{"formula": "cubic diamond (carbon)", "case": "S_{C}-C_{i} associate, charge +1, spin 1/2, about C1 symmetry, nucleus: C with 4 C at 1.51 to 1.56 Å, 2.26 Å from the atom with the most spin", "xc": "r2SCAN on HSE06 geometries", "remark": "in a test radical the isotropic part was over 25% off the all-electron value", "¹³C isotropic hyperfine parameter a_iso [MHz]": 41.2, "dipolar part of the ¹³C hyperfine interaction, (A∥ − A_iso)/2 [MHz]": 3.74}
{"formula": "amorphous In-Ga-Zn-O (In:Ga:Zn = 5:1:3)", "case": "O atom (neighbours Zn at 2.00 Å (which has 4 O), In at 2.18 Å (6 O), In at 2.22 Å (6 O), In at 2.25 Å (5 O)), quenched sample no. 5, free of defects, convolved with a 1 eV broadening function, energies calibrated on the observed peak of ZnO", "xc": "r2SCAN with half a core hole", "remark": "such values missed their lab check; a learned potential made the glass", "O K-edge absorption threshold (taken at a cross-section of 0.25 Mb) [eV]": 531.08, "intensity-weighted mean energy of the O K-edge absorption (528–548 eV) [eV]": 538.49, "oxygen K-edge absorption peak energy (1st of 2 peaks) [eV]": 532.7, "energy of the 2nd of 2 peaks in the O K-edge XANES [eV]": 538.5}
{"formula": "O interstitial near the amorphous Al2O3/monolayer MoS2 interface", "case": "0.2 Å into the monolayer MoS2 from interface 1, bonded to 1 S at charge 0, bonded to 1 Al + 1 S at charge -2", "xc": "HISS", "remark": "one site in one model; shallow levels aren't counted; includes a wider rearrangement of the stack", "charge state of lowest formation energy for E_F from E_v to E_c of monolayer MoS2 [e]": 0.00}
{"formula": "fluorinated monoclinic HfO2(-111), with 18.3 F per nm², then modified (O replaced by 2 F: 2.3 per nm²)", "case": "recoil ejection of HfF4 from the surface, kick along the outward normal to the group HfF4 as a whole with ligands that it shared with its neighbours, which has 3 Hf-F and 2 F-Hf bonds to the surface and whose Hf lies 1.52 Å below the highest atom, 1.31 nm² cell at 0 K, one trajectory after a recoil of 10.42 eV", "xc": "r2SCAN molecular dynamics", "remark": "may be off, as the trajectory didn't conserve energy well", "magnetic moment summed over the atomic spheres of the HfF4 at 20.04 fs [Bohr magnetons]": 0.00, "magnetic moment summed over the atomic spheres of the HfF4 at 41.04 fs [Bohr magnetons]": 0.00, "magnetic moment summed over the atomic spheres of the HfF4 at 65.04 fs [Bohr magnetons]": 0.00, "magnetic moment summed over the atomic spheres of the HfF4 at 98.04 fs [Bohr magnetons]": 0.00, "magnetic moment summed over the atomic spheres of the HfF4 at 142.74 fs [Bohr magnetons]": 0.00, "magnetic moment summed over the atomic spheres of the HfF4 at 211.75 fs [Bohr magnetons]": 0.00}
{"formula": "amorphous In-Ga-Zn-O (In:Ga:Zn = 1:3:6)", "case": "O atom (bonded to 1 Ga and 3 Zn; 3.62 Å from the defect) at an O vacancy (charge +2; the missing O was bonded to 1 Ga and 3 Zn; nearest metals Zn at 2.3 Å, Zn at 2.5 Å, Zn at 2.6 Å, Ga at 2.8 Å and Zn at 3.2 Å)", "xc": "LAK on r2SCAN geometries", "remark": "such values missed their lab check; a learned potential made the glass; includes a lasting rearrangement of the glass", "¹⁷O QCC (C_Q) [MHz]": 1.65}
{"formula": "2D SnGeSeTe sheet with the SnS prototype structure, Ge and Te on the upper face and Sn and Se on the lower face", "case": "paraelectric phase, fully relaxed", "xc": "r2SCAN meta-GGA", "remark": "not checked against measurements", "total energy with respect to the polar structure [meV per 4-atom cell]": 65.79}
{"formula": "wurtzite Al0.75Sc0.25N with O on 6.25% of the anion sites and compensating vacancies on 2.08% of the cation sites", "case": "(0001) film at -2% biaxial strain, one quasi-random Al35Sc12N45O3 cell, lowest unconstrained path found for polarization reversal in 48 formula units", "xc": "r2SCAN meta-GGA", "remark": "not checked against measurements", "barrier height for polarization switching [meV per formula unit]": 73.1}
{"formula": "α-quartz silica", "sg": "P3_221, #154", "case": "As_{Si}-Zr_{Si} associate, charge 0, spin 1/2, about C1 symmetry, nucleus: O with 1 Si at 1.63 Å, 1 As at 1.86 Å and 1 Zr at 2.84 Å, 1.86 Å from the atom with the most spin", "xc": "HSE06 hybrid DFT", "remark": "this charge is never the stable one", "atomic p spin population ρ_p (PAW sphere) [electrons]": 0.189}
{"formula": "Ge on Ta's site in amorphous TaB2", "case": "mean over sites", "xc": "RPBE on r2SCAN geometries", "remark": "not checked against measurements; a learned potential made the glass; some hops end in hardly any well; only 2 sites gave a value; sites were chosen for an easy hop of the host's atom", "Q − Q_self for the vacancy hop, with Ta as the self-diffusing atom (barrier difference less binding) [eV]": -2.02}
{"formula": "interstitial Cl in non-crystalline In-Ga oxide of metal ratio In:Ga = 1:1", "case": "site average, E_F at the conduction-band edge, referenced to ½Cl2", "xc": "HSE06 hybrid DFT", "remark": "a learned potential made the glass; not checked against measurements", "formation energy in charge state -1 [eV]": -0.45}
{"formula": "SiH2I2 adsorbed on Ru/Si-terminated CsCl-type RuSi(110) precovered with 6.2 CO per nm²", "case": "slab area 0.97 × 10⁻¹⁴ cm² per cell", "xc": "rev-vdW-DF2", "remark": "it may split as it lands", "q_ads (Bader) [e]": 0.03, "ΔΦ_ads [eV]": -0.25, "highest-frequency harmonic mode of the adsorbate [1/cm]": 1657}
{"formula": "gaseous Hf(NMe2)3(SMe)", "case": "name: tris(dimethylamido)(methanethiolato)hafnium", "xc": "binary-encounter-Bethe (BEB) theory on Hartree-Fock orbitals with an ωB97M-V threshold", "remark": "not checked against measurements", "electron-impact ionization rate constant (Maxwellian EEDF, T_e = 2 eV) [m³/s]": 1.3e-15, "electron-impact ionization rate constant (Maxwellian EEDF, T_e = 3 eV) [m³/s]": 8.4e-15, "electron-impact ionization rate constant (Maxwellian EEDF, T_e = 5 eV) [m³/s]": 4.9e-14, "electron-impact ionization rate constant (Maxwellian EEDF, T_e = 10 eV) [m³/s]": 2.4e-13}
{"formula": "monoclinic gallium oxide", "case": "Be_{Ga}-Si_{Ga} associate, charge 0, at a 4-fold site of Ga, C1 symmetry, local vibrational mode: the 2nd highest of 4", "xc": "r2SCAN meta-GGA", "modal KE fraction (O neighbour, 1.65 Å from defect Si)": 0.37, "proportion of the vibrational mode's kinetic energy localised on the silicon of the defect": 0.34, "modal KE fraction (O neighbour, 1.67 Å from defect Si)": 0.10, "modal KE fraction (O neighbour, 1.64 Å from defect Si)": 0.03}
{"formula": "fluorinated monoclinic ZrO2(-111), with 18.0 F per nm²", "case": "ligand transfer F* + AlH(CH3)2 → H* + AlF(CH3)2, which hands H to a top Zr atom (originally bonded to 5 F and 3 O), 1.33 nm² cell", "xc": "r2SCAN+rVV10", "remark": "this method missed its lab check on barriers; a higher saddle may lie on the way; a lower path may exist; the product has a lower form; the saddle may be that of another motion; the starting site has a lower form; the surface is metastable, as it has a lower form", "E_a,overall (largest rise from any state to a later one, incl. desorption) [eV]": 2.47}
{"formula": "HZO", "sg": "Pc, #7", "case": "F_{O}-F_{O} associate, polar orthorhombic phase, Hf and Zr in alternate (001) planes, charge +1, spin 1/2, on the O site with 1 Hf and 2 Zr at a mean 2.11 Å and the O site with 2 Hf and 1 Zr at a mean 2.11 Å, about C1 symmetry, nucleus: Zr with 5 O at 2.13 to 2.22 Å and 2 F at 2.18 to 2.33 Å, with the most spin", "xc": "PBEsol on HSE06 geometries", "remark": "not checked against measurements; this charge is never the stable one; the sign means little, as η is near 1", "C_Q(⁹¹Zr) [MHz]": 43.2}
{"formula": "α-alumina", "sg": "R-3c, #167", "case": "C_{O}-Y_{Al} associate, charge state -1, total spin 1/2, approximate point group C1", "xc": "PBEsol on HSE06 geometries", "sum of Al atomic spin populations [electrons]": 0.04, "sum of C atomic spin populations [electrons]": 0.72, "sum of O atomic spin populations [electrons]": 0.17, "sum of Y atomic spin populations [electrons]": 0.07}
{"formula": "Ge4Se3S", "sg": "P-1, #2", "case": "Y_{Ge}, ordered alloy, Wyckoff 2i, site coordination 1 S + 2 Se, d_avg = 2.53 Å", "xc": "r2SCAN+rVV10", "Bader charge of the Y atom in charge state +1 [e]": 1.95}
{"formula": "amorphous In-Ga-Zn-O (In:Ga:Zn = 1:1:4)", "case": "hydroxyl's H at interstitial H (charge -1; with two electrons trapped on metals)", "xc": "LAK on r2SCAN geometries", "remark": "such values missed their lab check, which had only other elements; a learned potential made the glass; most sites may ionize in a larger cell; some sites aren't minima in HSE06; some sites include a lasting rearrangement of the glass; most sites are probably less stable than at charge +1", "site-averaged ²H NMR quadrupolar coupling magnitude C_Q (26 sites) [MHz]": 0.238, "smallest ²H NMR quadrupolar coupling magnitude C_Q in a set of 26 sites [MHz]": 0.138, "²H C_Q magnitude (max. of 26 sites) [MHz]": 0.313, "1σ variation over 26 sites in the unsigned ²H NMR quadrupolar coupling C_Q [MHz]": 0.051, "²H nuclear quadrupole coupling constant C_Q for H on O coordinated to 1 Ga and 2 Zn (mean absolute value, 5 sites) [MHz]": 0.234, "²H nuclear quadrupole coupling constant C_Q for H on O coordinated to 1 In and 1 Zn (mean absolute value, 3 sites) [MHz]": 0.247}
{"formula": "Nb monomer on Ag(111)", "case": "not reacted with the substrate", "xc": "RPBE", "remark": "the same calculation in r2SCAN+rVV10 missed its lab check", "E_bind vs. free atom (> 0 if bound) [eV]": 2.15}
{"formula": "bare W(110)", "case": "gain peak (mostly the antisymmetric C-H stretch of CH3 bonded to C; the higher in wavenumber of 2 such) in the infrared difference spectrum (after less before, reacting groups only, field normal to the surface, 20 cm-1 line width) of the step Ru(dmbd)(CO)3 → Ru(dmbd)(CO)2* + CO* (dmbd = 2,3-dimethylbutadiene), 1.1 nm² cell", "xc": "r2SCAN+rVV10", "remark": "such values missed their lab check in r2SCAN+rVV10; the product may have lower forms", "harmonic vibrational frequency [1/cm]": 3070}
{"formula": "a-InGaZnO4 (low density, 5.53 g/cc)", "case": "Ga atom (with a share of the trapped electrons; neighbours O at 1.87, 1.91 and 1.92 Å; nearest metal Zn at 2.49 Å; 1.89 Å from the defect) at an O vacancy holding one H (charge -1; as H on metal; the missing O was bonded to 1 Ga and 2 Zn; nearest metals Zn at 1.2 Å, Zn at 1.8 Å, Ga at 1.9 Å, Zn at 3.3 Å and Ga at 3.8 Å)", "xc": "r2SCAN meta-GGA", "remark": "such values missed their lab check; a learned potential made the glass; it may ionize in a larger cell; metals trap two of the electrons, and in HSE06 such forms are almost never as stable as charge +1", "⁷¹Ga quadrupolar coupling constant C_Q [MHz]": -19.3, "quadrupole asymmetry parameter η": 0.21}
{"formula": "osmium", "sg": "P6_3/mmc, #194", "case": "Na_{Os}", "xc": "r2SCAN meta-GGA", "remark": "not checked against measurements", "dissolution energy of Na, referenced to bulk Na [eV]": 3.60}
{"formula": "gallium nitride", "case": "Cd_{Ga}-Zn_{Ga} associate, charge -1, spin 1/2, about C1 symmetry, nucleus: N with 3 Ga at 1.92 to 1.93 Å and 1 Zn at 2.02 Å, 3.07 Å from the atom with the most spin", "xc": "PBEsol on HSE06 geometries", "a_iso(¹⁴N) [MHz]": 9.54, "¹⁴N dipolar HFCC A_dip (A∥ = A_iso + 2A_dip) [MHz]": 6.23, "Voronoi atomic spin population ρ [electrons]": 0.126}
{"formula": "the aqueous equilibrium [Pt(OH)4(H2O)2] + C2H4O2 ⇌ [Pt(C2H3O2)(OH)3(H2O)2] + H2O", "case": "ligand, in any protonation state: acetate", "xc": "ωB97M-V/SMD//B3LYP-D4 with 12 explicit outer waters", "remark": "not checked against measurements, and ωB97M-V/SMD's mean absolute error on binding constants is 2.5 log units", "log K at 25 °C": 5.2, "standard reaction free energy ΔG° at 25 °C [kJ/mol]": -29.9}
{"formula": "elementary step CF3C(O)CHC(CF)O* → CF2C(O)CHC(CF)O* + F* on the Al/Cu-terminated θ-CuAl2(101) surface", "xc": "optB88-vdW//rev-vdW-DF2", "remark": "not checked against measurements", "ΔE_rxn (species adsorbed separately) [eV]": -0.73}
{"formula": "amorphous Ga-Zn-O with Ga:Zn = 5:1", "case": "O atom (bonded to 3 Ga; 2.72 Å from the defect) at interstitial H (charge -1; as a hydroxyl; nearest metals Ga at 2.4 Å, Ga at 2.5 Å, Ga at 2.5 Å, Ga at 2.7 Å and Ga at 2.9 Å)", "xc": "HSE06 on r2SCAN geometries", "remark": "such values missed their lab check; a learned potential made the glass; metals trap two of the electrons; includes a lasting rearrangement of the glass", "¹⁷O QCC (C_Q) [MHz]": 5.80}
{"formula": "GeS2 glass", "case": "reaction Ge-S + NH3 → Ge-NH2 + H-S of one molecule with one Ge-S bond, one site chosen for a low-lying TS, d(Ge–S) = 2.14 Å, ∠Ge–S–Ge = 100°, 3 S on the attacked Ge, 2 Ge on the leaving S", "xc": "rev-vdW-DF2 on r2SCAN+rVV10 geometries", "remark": "the same calculation in r2SCAN+rVV10 missed its lab check on reaction energies; a learned potential made the glass; the attacked bond doesn't fully break", "reaction energy relative to the gas-phase molecule and the pristine glass (negative = exothermic) [eV]": -0.53}
{"formula": "the reaction IrCp(CO)2* → Ir(CO)2* + (Cp)* on Ir(211) precovered with 5.5 H per nm²", "case": "1.82 nm² cell", "xc": "harmonic transition-state theory on rev-vdW-DF2", "remark": "this method missed its lab check on clean surfaces' barriers; the saddle is mainly another motion than the bond's breaking; may be too fast, as any rise to the separated fragments isn't counted", "log10 of the reactive sticking probability at 300 °C, assuming no blocking by the layer": 0.0}
{"formula": "2H-MoS2", "sg": "P63/mmc", "case": "Cl on S's site next to interstitial H, 2H polytype, at the measured lattice, charge -1, Cs symmetry, atom: the defect's H, with 2 Mo and 1 Cl as neighbours", "xc": "r2SCAN meta-GGA", "on-site force constant along the stiffest axis (all other atoms fixed) [eV/Å²]": 6.57, "on-site IFC (intermediate axis, other atoms fixed) [eV/Å²]": 5.28, "self-force constant along the softest principal axis with the rest of the lattice frozen [eV/Å²]": 2.36, "decrease in harmonic zero-point energy on replacing hydrogen with deuterium [meV]": 60}
{"formula": "CH3CH2I* dissociation to CH3CHI* + H* on PF3/Mo(110) with 3.6 PF3 species/nm²", "case": "slab area 1.12 × 10⁻¹⁴ cm² per cell", "xc": "harmonic transition-state theory on r2SCAN+rVV10//rev-vdW-DF2", "remark": "the same calculation in rev-vdW-DF2 missed its lab check on clean surfaces' barriers; the path may rise further; only an estimate, as no saddle converged; further bonds break past the saddle", "200 °C forward rate constant, log10(k/s⁻¹)": -1.1, "300 °C forward rate constant, log10(k/s⁻¹)": 1.6, "400 °C forward rate constant, log10(k/s⁻¹)": 3.5}
{"formula": "copper", "sg": "Fm-3m, #225", "case": "randomly distributed substitutional Co on Cu sites, 2.9 per 100 host sites, ferromagnetic initial configuration", "xc": "DFT (PBEsol)", "remark": "a cell was relaxed with other moments than it ended with", "rms displacement u_rms of atoms from their lattice sites [angstrom]": 0.01, "peak principal strain w.r.t. the perfect crystal of equal volume, any cell, error up to 2 percentage points [%]": 1.3}
{"formula": "tantalum disilicide", "sg": "P6_222, #180", "case": "palladium diffusion via vacancies, Si-site substitutional–vacancy pair, vacancy also on the Si site", "xc": "RPBE on r2SCAN geometries", "remark": "not checked against measurements", "vacancy–solute binding energy, positive for attraction [eV]": -0.05}